Computed values

crystal & case & functional & remark & surface energy σ (mean of both faces, relative to the crystal and free NH3 and H2O at 0 K) [J/m^2] & relative energy (references: monoclinic P21/c bulk, free NH$_3$ and free H$_2$O, 0 K) [meV per cation] & bulk energy difference ΔE, parent phase minus monoclinic (P21/c) phase [meV per cation] & substitution energy relative to the clean slab, per O replaced by NH, with NH$_3$ as reactant and H$_2$O as by-product (negative if exothermic) [eV] \\
\hline
slab model of the orthorhombic Pca21 HfO$_2$ (010) surface (free-standing, 6 cation layers) & polar axis c, with 1 × (O replaced by NH) on each face per 26 Å² cell & LDA on r²SCAN+rVV10 geometries & not checked against measurements & 2.92 & 849.2 & 48.6 & 1.302 \\